{"formula": "tetragonal Fe1 N1 Sb1 Th1", "sg": "P4/nmm, No. 129", "xc": "r²SCAN", "maximum local moment m_max [μ_B]": 3.01, "magnetisation μ0M [T]": 0.00, "energy of the lowest non-ferromagnetic order relative to the ferromagnetic state [meV per magnetic atom]": -222}